Computed values

MnAs2 [C2/m] by r²SCAN => calculated electronic band gap 0.00 eV
CoW2Cl10 [Cc] by r²SCAN+U+rVV10 => avg. Bader charge (Co) 1.26 e, avg. Bader charge (W) 2.08 e, avg. Bader charge (Cl) -0.54 e
RbKSiS3 [C2/m] by r²SCAN+rVV10 => calculated minimum direct band gap 3.22 eV
orthorhombic Cr3MnB4 [Pmm2] by r²SCAN => volume scaling exponent of the magnetic moment 3.85, bulk modulus B 269 GPa
CsRbCuAs [P21/m] by r²SCAN+rVV10 => m_h* along b 1.1 m0, hole effective mass m_h* at 5° from [100] 1.2 m0, hole effective mass at 5° from the normal to the ab plane 7.4 m0
tetragonal WMoGe4 [P4/mmm] by r²SCAN => calculated band gap in the presence of spin-orbit coupling 0.00 eV
monoclinic Mg8Ir2Ga [C2/m] by r²SCAN => hyperbolic bandwidth 0.00 eV, interband ε_2 averaged over 800–2500 nm 44
ZrMnFe [Imma] by r²SCAN => total magnetic moment per atom 1.20 μB/atom
monoclinic Hf4NSe5 [C2/m] by r²SCAN => interband part of Im ε(ω) at a photon energy of 0.5 eV 8.6, interband part of Im ε(ω) at a photon energy of 0.75 eV 3.0, interband part of Im ε(ω) at a photon energy of 1 eV 3.1, interband part of Im ε(ω) at a photon energy of 1.25 eV 5.9, interband part of Im ε(ω) at a photon energy of 1.5 eV 7.9, interband part of Im ε(ω) at a photon energy of 2 eV 13
orthorhombic Rb2Li3GaO4 [Ibam] by r²SCAN shifted to the HSE06 gap => refractive index for 589 nm light polarised parallel to the a-axis 1.70, refractive index along the b axis at 589 nm 1.71, index of refraction along c at a wavelength of 589 nm 1.71
orthorhombic ScMg5Ga6 [Immm] by r²SCAN => volume-normalized absorption cross section of a small nanosphere in water (400–700 nm) 12 μm²/μm³, volume-normalized absorption cross section of a small nanosphere in water (700–1350 nm) 2.3 μm²/μm³
trigonal K3Hg2CdF9 [P-3m1] by r²SCAN => electron band mass 0.44 m0
rhombohedral ZnMn(CO3)2 [R-3] by r²SCAN+U => hole effective mass m_h* in the (001) plane 4.6 m0, m_h* along c 21 m0
trirutile cobalt antimonate by r²SCAN+U => hole effective mass m_h* in the (001) plane 13 m0, m_h* along c 23 m0
trigonal Mo3Fe8Ir [P3m1] by r²SCAN => Ir-site μ_spin magnitude (incl. SOC) 0.39 Bohr magnetons, net spin magnetic moment including spin–orbit interaction 20.40 μB per formula unit
monoclinic Tl3NiCl6 [P21/c] by r²SCAN+U+rVV10 => magnetization 0.050 T, spin polarization ratio at the Fermi level -52 %
orthorhombic La2ZnGe6 [Cmce] by r²SCAN => E_f -0.54 eV/atom
Y2IrGeSi [C2/m] by r²SCAN => average volume per atom 20.0 Å³ per atom
monoclinic Y6Sb2Te3S [C2/m] by r²SCAN+rVV10 => intraband plasma frequency 2.44 eV, root-mean-square Fermi velocity 4.57 ×10⁵ m/s, ρ·λ 39.8 ×10⁻¹⁶ Ω m², smallest principal plasma frequency 1.80 eV, max. plasma freq. 3.12 eV, ρ × λ (best axis) 24.9 ×10⁻¹⁶ Ω m²
Sc3Zr2Fe2 [C2/m] by r²SCAN => largest sphere-integrated spin magnetisation 1.97 Bohr magnetons
tetragonal Rh2TaGa [I4/mmm] by r²SCAN => second-order elastic constant C11 303 GPa, second-order elastic constant C12 224 GPa, second-order elastic constant C13 188 GPa, second-order elastic constant C33 384 GPa, second-order elastic constant C44 80.1 GPa, second-order elastic constant C66 177 GPa
tetragonal VFe2Pt9 [P4/mmm] by r²SCAN (remark: metallic, and in good metals electrons carry most of the heat) => bulk/shear modulus ratio 2.47, compressional wave velocity 4.64 km s⁻¹, transverse acoustic velocity 2.38 km s⁻¹, Debye velocity 2.66 km s⁻¹, Debye characteristic temperature 324 K, minimum lattice thermal conductivity κ_min 0.87 W/(m K)
orthorhombic RbGdBeSe3 [Cmcm] by r²SCAN+rVV10 => m_e* along a 0.57 m0, m_e* along b 1.2 m0, effective electron mass in the c direction 1.4 m0
tetragonal CuScOTe [P4/nmm] by r²SCAN => nearest-neighbour Sc–O distance 2.12 Å, nearest-neighbour Cu–Te distance 2.65 Å